Simulation summary

According to transition-state theory on rev-vdW-DF2//r²SCAN+rVV10, the reaction MoCp2H2 → MoH(C5H5)2* + H* (MoCp2H2 = bis(cyclopentadienyl)dihydridomolybdenum) on clean (110) surface of tungsten (surface cell area 1.13 nm², p = 10 Pa) (remark: this method missed its lab check on sticking probabilities) has a log kb (base 10, backward reaction, s⁻¹) at 250 °C of 8.4 and a log10 of the reaction probability at 250 °C of 0.0.
According to transition-state theory on optB88-vdW//r²SCAN+rVV10, the reaction [C5H7O2]* + TiCl4 → Cl* + [C5H7O2]TiCl3* at a full inhibitor layer of acetylacetone (enol) (bound by Hacac → C5H7O2* + ½ H2; 3.4 per nm²) on bare TiN(100) (1.78 nm² cell, gas at 10 Pa) (remark: not checked against measurements; from a constrained structure, not a true saddle; in the adsorbed product the ligand only bridges to the surface; other bonds change too; the top may be a constrained point on the way into the layer; with estimated vibrations) has a log kb (base 10, backward reaction, s⁻¹) at 250 °C of -0.6.